Computed values

compound  space group  case  functional  remark  result
tetragonal NbYSi  I4/mmm  (001) face, film thickness 15.5 Å  r²SCAN+SOC  -  WF 2.60 eV
orthorhombic PtMoTi<sub>3</sub>  Cmcm  (001) face, film thickness 6.6 Å  DFT (r2SCAN)  -  nearest-neighbor distance averaged over all atoms 2.621 Å; separation of the film's two opposite outermost atomic planes 4.415 Å; minimum interatomic distance 2.592 Å
SrCu2O2  I41/amd  Rh substituting for Cu, 1 in 12  TM  doubtful: it includes the strain energy of another functional's geometry  energy of substitution 1.59 eV
triclinic ordered Hf<sub>0.5</sub>Zr<sub>0.25</sub>Ti<sub>0.25</sub>Se<sub>2</sub>  P1  neutral Se vacancy (V<sub>Se</sub>) (site 6 of 8), cell size N<sub>atoms</sub> = 24  HSE06+D3(BJ)  -  theoretical largest gap near E<sub>F</sub> 0.463 eV; theoretical energy of the lowest unoccupied state relative to the highest occupied state 0.250 eV